First-principles data

crystal	functional	remark	result
O-vacancy defect in an a-Sn-Zn-O film composition of Sn:Zn = 1:2 (atomic)	DFT (r2SCAN)	a learned potential made the glass; probably too shallow; leaves out levels buried in the valence band; some of its traps are shallow in r2SCAN, and may ionise in a larger cell	σ of the occupied KS defect level over sites, charge 0 0.26 eV
an O vacancy in amorphous In-Sn-Zn oxide (In:Sn:Zn = 4:1:1)	HSE06 (relaxed in HSE06)	a learned potential made the glass; probably too shallow; leaves out levels buried in the valence band; some of its traps are shallow in r2SCAN, and may ionise in a larger cell	σ of the occupied KS defect level over sites, charge 0 0.30 eV
interstitial H in amorphous In-Ga-Sn-Zn oxide (In:Ga:Sn:Zn = 2:1:1:2)	DFT (r2SCAN)	a learned potential made the glass; not checked against measurements; leaves out levels buried in the valence band; some of its traps are shallow in r2SCAN, and may ionise in a larger cell	SD of the filled KS defect eigenvalue over sites, q = -1, OH plus trapped electron pair 0.38 eV
one H atom captured in an O vacancy in a-InAlZnO_x (In:Al:Zn = 3:1:2)	DFT (r2SCAN)	a learned potential made the glass; not checked against measurements; leaves out levels buried in the valence band; some of its traps are shallow in r2SCAN, and may ionise in a larger cell	σ of the occupied KS defect level over sites, charge -1 0.21 eV